Simulation summary

lone Cu adatom on biaxially stretched single-layer WS2 (3% tensile strain)
functional: r²SCAN+rVV10
distance to the nearest S atom (at its lowest site): 2.24 Å
height above the clean surface's outermost atom (at its lowest site): 1.17 Å
Bader charge (at its lowest site): 0.45 e
magnitude of its Hirshfeld spin moment (at its lowest site): 0.24 μB